Computed values

crystal; symmetry; system; functional; remark; result
Na3InCl6; P-31c; neutral Na vacancy (site 2 of 2), 40-atom cell, from the pure elements; DFT-LDA; doubtful: it includes the strain energy of another functional's geometry; E_form 5.14 eV
Al2Rh2FeMnTi2; P-4m2; neutral aluminum vacancy (VAl), calculated in a cell of 32 atoms; HSE06 hybrid DFT; -; "electronic density of states near the Fermi level (within about 0.4 eV) 0.288 states/eV per atom; DOS spin polarization near EF -19.14 %; total magnetization of the cell 6.206 μ_B; highest spin moment of any atom 3.957 μ_B"